DFT results

Within LDA, a neutral S vacancy in wurtzite MgS in P63mc (under +1.6% of biaxial strain in the (0001) plane, 36-atom cell, S-rich) (remark: doubtful: it includes the strain energy of another functional's geometry) is found to have an energy of formation of 4.32 eV.
Within PBE, Na<sub>2</sub>BrF in No. 123 is found to have an average volume per atom of 21.5 Å3/atom.
The (10-10) surface of AlZrN<sub>2</sub> in No. 164 (7.8-Å-thick slab) was studied in BLYP (remark: doubtful: it includes the strain energy of another functional's geometry), where its E<sub>surf</sub> equals 1.39 J m-2.
The (11-20) surface of MoHfCN in No. 156 (8.9-Å-thick slab) was studied in SevenNet-l3i5 (machine-learned potential), where its E<sub>surf</sub> equals 1.97 J m-2.
Within WC, the (110) surface of TiVSi4 in F222 (4.0 Å film) is found to have a calculated band gap E<sub>g</sub> of 0.00 eV.
Within r2SCAN, GaCo<sub>2</sub>FeTi<sub>2</sub> in No. 63 (remark: doubtful: it includes the strain energy of another functional's geometry) is found to have a formation energy referenced to the P63/mmc phases of Ti<sub>2</sub>Fe<sub>3</sub>Ga and Ti<sub>2</sub>Co<sub>3</sub>Ga of -42.07 meV per atom.
ordered Ti<sub>2</sub>TaMo<sub>0.5</sub>W<sub>0.5</sub>Si<sub>4</sub> in No. 38 was studied in PET-MAD-S 1.6 (machine-learned potential), where its average volume per atom equals 14.8 Å3/atom.
The (110) surface of LaB<sub>5</sub>C in No. 99 (14.7-Å-thick slab) was studied in PBE, where its calculated band gap E<sub>g</sub> equals 0.00 eV.
Within r2SCAN, substitutional arsenic on the silicon site (site 5 of 7) in ordered TaWGe<sub>0.5</sub>Si<sub>3.5</sub> in No. 8 (3.57% As-doped) is found to have an a-axis length of 7.996 Å, a unit cell dimension b of 4.622 Å, a cell length c of 9.217 Å, an average distance from the dopant site to its 10 nearest neighbors of 2.692 Å and a relative variation of the volume per atom of 0.457 %.
Within PBE, the (11-20) surface of ordered Ga<sub>0.6</sub>Al<sub>0.4</sub>As<sub>0.4</sub>Sb<sub>0.6</sub> in No. 160 (8.5-Å-thick slab) is found to have an average nearest-neighbour interatomic distance of 2.570 Å, a film thickness measured between the outermost atomic centers of 7.327 Å and a closest atom–atom distance of 2.446 Å.
Within PBE+D3(BJ), a free-standing 2D crystal of PtSnS<sub>2</sub>Se<sub>2</sub> in No. 10 (thickness of 2 layers) is found to have an electron affinity of 4.67 eV.
Within r2SCAN, Hf3MoW2N6 in P3 (remark: doubtful: it includes the strain energy of another functional's geometry) is found to have a formation energy from the elements of -1.20 eV atom⁻¹.
Within LDA, a (10-10) slab of CrPtSb<sub>2</sub> (thickness of about 7 Å, with substitution of the outermost Sb by As) is found to have a magnetic moment per atom of 0.77 μB per atom.
The (010) surface of diindium trioxide in No. 60 (11.0-Å-thick slab) was studied in r2SCAN, where its average nearest-neighbour interatomic distance equals 2.111 Å, its film thickness measured between the outermost atomic centers equals 10.48 Å and its closest atom–atom distance equals 2.012 Å.
Within optB86b-vdW, a neutral hydrogen interstitial defect in VTiCN in No. 160 (28-atom supercell) is found to have a DOS within ~0.4 eV of E<sub>F</sub> of 0.437 states/eV per atom.
The (110) surface of 3C-carborundum (7.7 Å thick hydrogen-passivated film) was studied in HSE06@PBE, where its E<sub>vac</sub> − E<sub>VBM</sub> equals 5.72 eV.